Computed values

## Hf3SiO8 (space group I-42m), Nb on Hf's site
the study of a defect in HSE06 (on r2SCAN's structures) results
impurity donor depth below the bottom of the conduction band with the HSE06 hybrid functional: 2.64 eV
HSE06 defect acceptor level above the VBM: 4.41 eV
HSE06-calculated depth ΔE of the deepest defect level from the closer of Ec and Ev: 2.64 eV

## Sr(NO3)2 (space group Pa-3), F on O's site
the study of a defect in HSE06 (on r2SCAN's structures) results
impurity donor depth below the bottom of the conduction band with the HSE06 hybrid functional: 3.73 eV
HSE06 defect acceptor level above the VBM: 2.68 eV
HSE06-calculated depth ΔE of the deepest defect level from the closer of Ec and Ev: 2.68 eV

## HoWO4Cl (space group P4/nmm), F on O's site
the study of a defect in HSE06 (on r2SCAN's structures) results
remark: 4f levels left out
impurity donor depth below the bottom of the conduction band with the HSE06 hybrid functional: 1.38 eV
HSE06 defect acceptor level above the VBM: 5.26 eV
HSE06-calculated depth ΔE of the deepest defect level from the closer of Ec and Ev: 1.38 eV

## TaO5P (space group Pnma), F replacing O
the study of a defect in HSE06 (with r2SCAN's lattice and size correction) results
impurity donor depth below the bottom of the conduction band with the HSE06 hybrid functional: 0.25 eV
HSE06-calculated depth ΔE of the deepest defect level from the closer of Ec and Ev: 0.25 eV